{"compound": "alpha-cristobalite SiO2", "space_group": "P41212", "system": "Pt substituting for Si, 1 in 8", "method": "PBEsol+SOC", "remark": "doubtful: the moment doesn't fit the electron count, so bands are partly filled on this k-mesh", "M_tot per cell [Bohr magnetons]": 1.054, "largest local magnetic moment (spin contribution) [Bohr magnetons]": 0.472, "maximum absolute site-resolved orbital moment m_orb [Bohr magnetons]": 0.231}
{"compound": "rhombohedral zinc manganese oxide (ZnMn₃O₇)", "space_group": "R3̄, #148", "system": "Ag on the Zn site, 1 in 4", "method": "vdW-DF-cx", "remark": "not the ground state", "M_tot per cell [Bohr magnetons]": 35, "largest local magnetic moment (spin contribution) [Bohr magnetons]": 2.697}
{"compound": "RhPoBr", "system": "neutral vacancy on the Br sublattice in a sheet, 36-atom cell", "method": "DFT (LDA)", "remark": "doubtful", "M_tot per cell [Bohr magnetons]": 0.000, "largest local magnetic moment (spin contribution) [Bohr magnetons]": 0.000}
{"compound": "triclinic US₂O₉", "space_group": "P1̄, #2", "system": "P on the O site (site 1 of 9), 1 in 18", "method": "DFT-r2SCAN", "M_tot per cell [Bohr magnetons]": 1, "largest local magnetic moment (spin contribution) [Bohr magnetons]": 0.389}
{"compound": "hexagonal cobalt nickel indium antimonide (Co₂Ni₂InSb)", "space_group": "P6̄m2, #187", "system": "neutral vacancy on the In sublattice, 36-atom cell", "method": "DFT-PBEsol", "remark": "not the ground state; doubtful", "M_tot per cell [Bohr magnetons]": 15.04}
{"compound": "orthorhombic lithium iron aluminum oxide (Li₂FeAlO₄)", "space_group": "Pmn2₁, #31", "system": "S on the O site (site 2 of 3), 1 in 16", "method": "DFT (LDA)", "M_tot per cell [Bohr magnetons]": 20, "largest local magnetic moment (spin contribution) [Bohr magnetons]": 3.550}
{"compound": "rhombohedral Ni₂AgAsO₆", "space_group": "R3, #146", "system": "Zn on the Ag site, 1 in 4", "method": "r2SCAN+rVV10", "M_tot per cell [Bohr magnetons]": 9, "largest local magnetic moment (spin contribution) [Bohr magnetons]": 1.595}
{"compound": "trigonal calcium ruthenium oxide (CaRu₂O₆)", "space_group": "P3̄1m, #162", "system": "neutral vacancy on the O sublattice, 27-atom cell", "method": "BLYP", "remark": "doubtful", "M_tot per cell [Bohr magnetons]": 0.107, "largest local magnetic moment (spin contribution) [Bohr magnetons]": 0.583}